When an In atom (bonded to 4 O at 2.03 to 2.16 Å) in amorphous ternary oxide containing indium and zinc in a mole ratio of 5 to 1 (melt-quench model no. 4, without defects) is calculated with LAK on r²SCAN geometries (remark: such values missed their lab check, which had only other elements; a learned potential made the glass), the quadrupole coupling C_Q of ¹¹⁵In is 261 MHz.